Computed values

We ran LAK on r2SCAN+rVV10 geometries on 2H-MoSe2 (P63/mmc) with P on 1.56% of the Se sites (5.0×10²⁰ cm⁻³) (bulk layered crystal, periodic array of neutral dopants, at the undoped r2SCAN+rVV10 lattice, no spin-orbit coupling) (remark: not checked against measurements) and found that its Δ(E_valley − E_CBM) on doping for the conduction valley at fraction 0.25 from K toward H is -0.013 eV.